Calculated properties

According to r2SCAN, HfPd6Au (P4/mmm) has an imaginary part of the interband dielectric function at 3 eV of 18 and an imaginary part of the interband dielectric function at 5 eV of 6.9.